Computed values

Calculations on the 119Sn Mössbauer spectrum of Rb2Np2SnSe6 (C2/m) with r2SCAN+rVV10 yield an isomer shift against CaSnO3 or SnO2 (Sn) of 3.86 mm/s, a quadrupole splitting (Sn) of 0.15 mm/s, a field gradient Vzz (Sn) of -1.75 ×10²¹ V/m² and a field gradient's asymmetry (Sn) of 0.37.